* bilayer of H-WSeTe (Se-W-Te from the bottom) in AbA AcA stacking, atomic planes listed from the bottom, A/B/C for anions and a/b/c for cations: HSE06-D3(BJ) on r²SCAN+rVV10 geometries (remark: not checked against measurements; sensitive to the layer spacing, which this method didn't relax) energy relative to AbA BaB stacking 166.56 meV per unit cell